DFT results

crystal & symmetry & system & lab value & theory & remark & result \\
\hline
SnGeSe3 & P-31m & Bi substituting for Sn, 1 in 6 & - & r2SCAN+rVV10 & doubtful: the cells may differ in a second way, such as a distortion that only some of them made, so their differences needn't come from the stated change & electronic DOS in a window of about ±0.4 eV centered on the Fermi energy 0.273 states/eV per atom \\
MoPt6Ni5 & Cmmm & neutral Pt-on-Ni antisite (site 3 of 3), 36-atom cell & - & HSEsol & - & electronic DOS in a window of about ±0.4 eV centered on the Fermi energy 0.414 states/eV per atom; spin polarization near the Fermi level -14.29 %; total spin magnetic moment of the cell 16.54 μ_B; largest atomic spin magnetic moment 1.363 μ_B \\
Al$_2$AgCo$_2$ & No. 160 & point defect Co$_{Ag}^{×}$, supercell size: 35 atoms & - & DFT-PBEsol & - & electronic DOS in a window of about ±0.4 eV centered on the Fermi energy 0.896 states/eV per atom; spin polarization near the Fermi level -40.62 %; total spin magnetic moment of the cell 12.85 μ_B; largest atomic spin magnetic moment 1.501 μ_B \\
AlB3PSb3 & Pm & - & - & optPBE-vdW & - & electronic DOS in a window of about ±0.4 eV centered on the Fermi energy 0.198 states/eV per atom \\
Zr$_2$MoN$_3$ & No. 11 & - & - & rev-vdW-DF2 & - & electronic DOS in a window of about ±0.4 eV centered on the Fermi energy 0.370 states/eV per atom \\
D03 GaFe$_3$ & - & - & ordered moment 1.5 μB (for Fe, 298 K, site A) & optPBE-vdW & - & electronic DOS in a window of about ±0.4 eV centered on the Fermi energy 1.014 states/eV per atom; spin polarization near the Fermi level -37.80 %; largest atomic spin magnetic moment 2.394 μ_B \\
bilayer nickelate Ni$_2$La$_3$O$_6$ & - & - & - & r2SCAN+rVV10 & - & electronic DOS in a window of about ±0.4 eV centered on the Fermi energy 0.194 states/eV per atom \\
Ir$_4$SeO$_7$ & No. 1 & far configuration & - & DFT (r2SCAN) & - & electronic DOS in a window of about ±0.4 eV centered on the Fermi energy 0.503 states/eV per atom; pair binding energy (negative = bound) -0.844 eV \\
La2PtGe3 & Pmm2 & Sr substituting for La (next to 8 Ge and 4 Pt), 1 in 8 & - & DFT (r2SCAN) & - & electronic DOS in a window of about ±0.4 eV centered on the Fermi energy 0.393 states/eV per atom \\
Pd$_7$Ta & No. 12 & point defect Au$_{Pd}$ (next to 8 Pd and 4 Ta), 1 of 28 replaced & - & r2SCAN+D3(BJ)-ATM+SOC & - & electronic DOS in a window of about ±0.4 eV centered on the Fermi energy 0.511 states/eV per atom \\
ZnLa$_2$Ca & No. 99 & point defect V$_{La}^{×}$ (13-fold site), supercell size: 32 atoms & - & vdW-DF-cx & - & electronic DOS in a window of about ±0.4 eV centered on the Fermi energy 1.144 states/eV per atom \\
fluorite-type In$_2$Pt & - & point defect Cd$_{Pt}$, with 25% cadmium & - & DFT-PBEsol & - & electronic DOS in a window of about ±0.4 eV centered on the Fermi energy 0.385 states/eV per atom \\
Bi$_2$Y$_3$S & No. 164 & - & - & SOGGA & - & electronic DOS in a window of about ±0.4 eV centered on the Fermi energy 0.336 states/eV per atom \\
NbS & No. 156 & point defect Ga$_{Nb}$, 1 of 18 replaced & - & hybrid DFT (HSE06) & - & electronic DOS in a window of about ±0.4 eV centered on the Fermi energy 0.493 states/eV per atom \\
Pt$_9$Ti$_2$Ge & No. 123 & point defect O$_{i}^{×}$, supercell size: 24 atoms & - & DFT (r2SCAN) & - & electronic DOS in a window of about ±0.4 eV centered on the Fermi energy 0.554 states/eV per atom \\
Zn$_2$AuAg$_3$Pd$_4$ & No. 38 & - & - & SG4 & - & electronic DOS in a window of about ±0.4 eV centered on the Fermi energy 0.274 states/eV per atom; excess enthalpy over a mechanical mixture of I4/mmm Pd$_2$Au$_2$Zn and I4/mmm Pd$_2$Ag$_2$Zn -10.19 meV/atom \\
Ta$_4$LaO$_{12}$ & No. 229 & point defect Nb$_{Ta}$, 1 of 8 replaced & - & DFT (r2SCAN) & - & electronic DOS in a window of about ±0.4 eV centered on the Fermi energy 0.378 states/eV per atom \\
D019 Ga$_3$Pu & - & point defect Pb$_{Ga}$, 1 of 18 replaced & - & MS1 & not the ground state & electronic DOS in a window of about ±0.4 eV centered on the Fermi energy 1.744 states/eV per atom; spin polarization near the Fermi level 77.50 %; total spin magnetic moment of the cell 32.29 μ_B; largest atomic spin magnetic moment 5.155 μ_B \\
CdCu$_2$Yb$_5$ & No. 140 & point defect Cd$_{Yb}^{×}$ (14-fold site), supercell size: 32 atoms & - & hybrid DFT (HSE06) & doubtful & electronic DOS in a window of about ±0.4 eV centered on the Fermi energy 0.513 states/eV per atom \\
WNbS$_3$Te & No. 6 & point defect V$_{S}^{×}$ (site 2 of 3), supercell size: 36 atoms & - & r2SCAN-L & - & electronic DOS in a window of about ±0.4 eV centered on the Fermi energy 0.412 states/eV per atom \\
La2YPt2 & P4/mbm & neutral Y-on-La antisite, 30-atom cell & - & hybrid DFT (HSE06) & - & electronic DOS in a window of about ±0.4 eV centered on the Fermi energy 0.797 states/eV per atom \\
RuBi$_2$CaO$_6$ & No. 146 & point defect Pb$_{Bi}$ (site 1 of 2), 1 of 6 replaced & - & r2SCAN+rVV10 & - & electronic DOS in a window of about ±0.4 eV centered on the Fermi energy 0.234 states/eV per atom; spin polarization near the Fermi level -98.46 %; total spin magnetic moment of the cell 7 μ_B; largest atomic spin magnetic moment 1.558 μ_B \\
WNb$_2$TaO$_8$ & No. 44 & - & - & optB88-vdW & - & electronic DOS in a window of about ±0.4 eV centered on the Fermi energy 0.414 states/eV per atom \\
MoZrS$_4$ & No. 164 & point defect Br$_{S}$ (site 4 of 4), 1 of 32 replaced & - & DFT (LDA) & - & electronic DOS in a window of about ±0.4 eV centered on the Fermi energy 0.325 states/eV per atom \\